First-principles data

Task: estimate the r²SCAN result for an H atom (of a hydroxyl; nearest O at 1.001 and 1.65 Å; its O has Zn at 1.94 Å (which has 4 O), In at 2.07 Å (6 O)) at interstitial H (charge +1; as a hydroxyl; nearest metals Zn at 2.4 Å, Zn at 2.5 Å, In at 2.6 Å, In at 2.9 Å and Zn at 2.9 Å) in amorphous indium-zinc oxide (1:3 In:Zn) (remark: such values missed their lab check, which had only other elements; a learned potential made the glass; includes a lasting rearrangement of the glass).
Answer: C_Q (e²qQ/h) of ²H 0.189 MHz and asymmetry parameter of the nuclear quadrupole interaction 0.08

Q: What does r²SCAN+rVV10 give for one Ar atom in Ga<sub>2</sub>O<sub>3</sub> in the amorphous state (single-cell bottleneck, center-to-nearest-atom distance 2.05 Å in the pristine glass, closest approach 2.48 Å between Ar and Ga) (remark: a learned potential made the glass; bonds of the glass change; one of the path's saddles is unconfirmed, so the barrier may be too low; a lower path may be missing)?
A: The jump length across the barrier is 1.0 Å, the Δr<sub>max</sub> of the glass atoms (initial to final state of the jump) is 1.3 Å, the energy barrier for that single jump from its higher-energy side at coarser settings is 0.38 eV and the energy barrier for that single jump from its lower-energy side at coarser settings is 0.61 eV.

Q: What does r²SCAN on HSE06 geometries give for a Rh atom occupying a Si lattice site in 4H-SiC in P6<sub>3</sub>mc, hexagonal (4H polytype, charge -1, spin 1, on the hexagonal site of Si, about Cs symmetry, nucleus: C with 3 Si at 1.83 Å and 1 Rh at 2.08 Å, 2.08 Å from the atom with the most spin) (remark: the ground state is unsure; in a test radical the isotropic part was over 25% off the all-electron value)?
A: The ¹³C isotropic hyperfine parameter a<sub>iso</sub> is 23.3 MHz and the axial component b of the carbon-13 hyperfine tensor (A∥ = a + 2b) is 7.35 MHz.

Q: What does r²SCAN give for a Zn atom (bonded to 4 O at 1.88 to 2.01 Å) in amorphous Ga-Zn oxide (Ga:Zn = 2:1) (defect-free, quenched sample 7) (remark: such values missed their lab check; a learned potential made the glass)?
A: The QCC C_Q for Zn-67 is -27.1 MHz and the asymmetry parameter of the nuclear quadrupole interaction is 0.60.

Q: What does r²SCAN give for a Ga atom (bonded to 5 O; 3.91 Å from the defect) at an O vacancy (charge 0; the missing O was bonded to 1 In and 3 Ga; nearest metals Ga at 1.5 Å, Ga at 2.0 Å, Ga at 2.4 Å, In at 2.5 Å and Ga at 3.2 Å) in amorphous phase of In-Ga-Zn-O with 1:4:1 cation stoichiometry (remark: such values missed their lab check; a learned potential made the glass)?
A: The ⁷¹Ga NMR quadrupolar coupling parameter C_Q is -15.4 MHz and the asymmetry parameter of the nuclear quadrupole interaction is 0.57.

Task: estimate the binary-encounter-Bethe (BEB) theory on G0W0 levels//ωB97X-D3(BJ) result for gaseous InMe(hfac) (name: (hexafluoroacetylacetonato)(methyl)indium) (remark: not checked against measurements).
Answer: electron-impact TICS at 10 eV 0.242 Å², electron-impact TICS at 12 eV 0.845 Å², electron-impact TICS at 15 eV 2.14 Å², electron-impact TICS at 20 eV 5.99 Å², electron-impact TICS at 30 eV 13.5 Å² and electron-impact TICS at 50 eV 21.5 Å²

Task: estimate the r²SCAN+rVV10 result for a parallel bilayer of GaS sliding from AbbA BccB to AbbA CaaC stacking (at -2% biaxial strain, sites lettered from the bottom, anions in capitals) (remark: not checked against measurements).
Answer: monolayer 2D elastic constant C11 108.8 N/m and monolayer 2D elastic constant C12 31.2 N/m

Q: What does LAK on r²SCAN geometries give for an O atom (bonded to 2 In and 1 Ga; 1.71 Å from the defect) at interstitial H (charge -1; as a hydroxyl; nearest metals In at 2.5 Å, In at 2.6 Å, Ga at 2.6 Å, In at 2.6 Å and In at 2.8 Å) in amorphous phase of In-Ga-Zn-O with 3:2:1 cation stoichiometry (remark: such values missed their lab check; a learned potential made the glass; it may ionize in a larger cell; metals trap two of the electrons, and in HSE06 such forms are almost never as stable as charge +1)?
A: The NQCC C_Q for ¹⁷O is 4.40 MHz.

Q: What does RPBE//r²SCAN+rVV10 give for the etch step (*N)2(*NH)Si(OH) + HF(g) + H2O(g) → (*N)2SiF(OH)···*NH2 + H2O(g) (HF adding across the Si-N back bond (to *NH), with H2O as the proton's relay) on β-Si<sub>3</sub>N<sub>4</sub>(0001) with NH<sub>2</sub> and NH coverages of 6.0 and 6.0 nm⁻² (1.50 nm² supercell) (remark: not checked against measurements; a proton is already shared or passed in the adsorbed state)?
A: The co-adsorption energy of the two reactant molecules (negative if bound) is -0.62 eV.

Q: What does harmonic transition-state theory on RPBE//rev-vdW-DF2 give for the reaction (CH3)3CNH2* → CH3C(CH2)(CH3)NH2* + H* on Ru(0001) precovered with 2.0 CH2CHCHCH2 per nm² (1.02 nm² cell) (remark: may be too fast, as any rise to the separated fragments isn't counted; the reactant is unbound in this method, so this means little)?
A: The log10(k<sub>1</sub>/s⁻¹), forward step, T = 200 °C is 2.0, the log10(k<sub>1</sub>/s⁻¹), forward step, T = 300 °C is 3.9 and the log10(k<sub>1</sub>/s⁻¹), forward step, T = 400 °C is 5.2.

Task: estimate the HSE06-D3(BJ)//r²SCAN+rVV10 result for the reaction Hf* + Cl* + NH3(g) → Hf(NH2)* + HCl(g) at a top Hf atom (originally bonded to 4 O and 3 Cl) on Cl-terminated (-111) surface of monoclinic HfO<sub>2</sub> with 9.2 Cl atoms per nm² (surface unit cell of 1.31 nm²) (remark: not checked against measurements; a state may be metastable; includes the strain of a crowded layer; may include a rearrangement of the surface).
Answer: ΔE<sub>uptake</sub> of the ligand 0.24 eV

Task: estimate the RPBE on rescaled r²SCAN geometries result for an extra Ar atom in amorphous Ti35Al15N50 (mean over cells, without zero-point energy) (remark: not checked against measurements; a site's energy may be too low, if the glass itself settled; a cell of the glass isn't fully settled; the settled glass's own saddles weren't calculated, which makes the barrier unsure; a most stable site has a host atom moved to another place, and a lower one may have been missed; an unconverged hop may be higher; the glass itself settled at a site, which makes this unsure; for H in metallic glasses such barriers are mostly above the measured ones; a learned potential made the glass).
Answer: diffusion activation energy E<sub>D</sub> 4.56 eV

Task: estimate the r²SCAN result for PbSe(111) in Fm-3m, cubic (top Pb atom on the Pb termination, 17.8 Å thick (1×1) slab with opposite Se and Pb terminations, cut between layers 1.78 Å apart and relaxed) (remark: may depend on the slab's thickness).
Answer: vertical shift from the bulk lattice site (positive towards the vacuum) 0.35 Å, in-plane displacement from the bulk position 0.00 Å, q<sub>Bader</sub> 0.61 e and shortest Pb-Se interatomic distance 2.897 Å

Task: estimate the ωB97M-V//r²SCAN+rVV10 result for the reaction LaBr* + Cl* + HBr(g) → LaBr2* + HCl(g) at a top La atom (originally bonded to 8 Cl) on LaCl3(10-10) (1.96 nm² cell) (remark: not checked against measurements).
Answer: ΔE<sub>uptake</sub> of the ligand -0.09 eV

Q: What does DD-r²SCAN give for a Sb atom occupying a Hf lattice site in ordered Hf<sub>0.5</sub>Zr<sub>0.5</sub>O<sub>2</sub> in Pc, monoclinic (N↑ − N↓ equivalent to 0 μB at q = -3 and 1 μB at q = -4, higher-lying local minimum at q = -4) (remark: one charge is never the lowest (negative U); the same atoms are lower as another defect; such values missed their lab check)?
A: The ΔE<sub>rel</sub> at q = -3, initial geometry q = -4 is 1.61 eV, the Huang–Rhys factor S for relaxation in charge state -3 from the geometry of charge state -4 is 52, the effective vibrational energy ħΩ of the charge -3 state along the -3/-4 configuration coordinate is 27 meV and the effective vibrational energy ħΩ of the charge -4 state along the -3/-4 configuration coordinate is 26 meV.

Q: What does harmonic transition-state theory on optB88-vdW//rev-vdW-DF2 give for the reaction HfCp2Cl2* + H* → HfCpCl2* + CpH* on Hf/N-terminated HfN(100) (remark: the same calculation in rev-vdW-DF2 missed its lab check on barriers; a lower minimum lies just before the saddle; only an estimate, as no saddle converged)?
A: The log₁₀(k<sub>1</sub>/s⁻¹), forward step, per site with θ = 1 for each adsorbed reactant, T = 200 °C is 1.7, the log₁₀(k<sub>1</sub>/s⁻¹), forward step, per site with θ = 1 for each adsorbed reactant, T = 300 °C is 3.5 and the log₁₀(k<sub>1</sub>/s⁻¹), forward step, per site with θ = 1 for each adsorbed reactant, T = 400 °C is 4.7.